First-principles data

amorphous SiO2 with 1.4 free OH per nm², etch step (*O)2SiF2 + Cl2(g) → (*O)SiClF2 + *OCl (Cl2 breaking the Si-O back bond; once the site has reacted with 1 HF), at the Si that starts bonded to F at 1.58, F at 1.58, O at 1.59 and O at 1.60 Å, whose 1.59 Å bond breaks, 1.45 nm² cell / RPBE//r2SCAN+rVV10 (remark: r2SCAN+rVV10 missed its lab check on barriers; a lower path may exist; one patch of a glass that a learned potential made; one site of one small amorphous model; the surface is metastable, as it has a lower form) / activation energy from the adsorbed state 2.70 eV / transition-state energy relative to the separated reactants 2.87 eV / ΔE‡_rev 1.56 eV / effective barrier (largest energy rise from an earlier to a later state along the pathway) 2.87 eV